Computed values

TlFeO2Br2 [#25]
functional: r2SCAN+U+rVV10
hole density-of-states effective mass: 4.8 m_0
effective density of states at the valence band edge at 300 K: 2.6e+20 cm^-3
separation of the two highest valence bands in the VBM spin channel: 0.00 eV

C7H5CuN4S [#14]
functional: r2SCAN+rVV10
hole density-of-states effective mass: 8.4 m_0
effective density of states at the valence band edge at 300 K: 6.1e+20 cm^-3
splitting of the top two valence bands: 0.00 eV